1. Au8Al (C2/m), (100) surface, 13.2 Å film: r²SCAN vacuum work function 4.87 eV
2. NiGaAlO₄ (Imma), neutral gallium antisite on the nickel site, 28-atom simulation cell, with respect to the elemental phases: DFT-LDA (remark: not the ground state; doubtful: it includes the strain energy of another functional's geometry) defect formation enthalpy ΔH_f -1.71 eV
3. Ca₃Mg₈La (R3m), manganese substitutional on magnesium (site 1 of 4), substitution level 1/32: rVV10 mean density of states in a window of roughly ±0.4 eV centred on E_F 0.781 states/eV per atom, spin polarization around the Fermi energy -4.65 %, M_tot per cell 3.715 Bohr magnetons, largest local magnetic moment (spin contribution) 3.689 Bohr magnetons
4. SrCaZn₂Si₂ (P3̄m1): GGA-PBEsol mean density of states in a window of roughly ±0.4 eV centred on E_F 0.285 states/eV per atom